DFT results

crystal & space group & case & theory & cell volume per atom [A^3/atom] \\
\hline
sulvanite Cu3NbSe4 & P-43m & - & PBE & 23.5 \\
Co$_{9}$TiTa$_{2}$ & P$\bar{3}$m1 & -1.2% [0001] uniaxial strain & EAM (force field) & 12.4 \\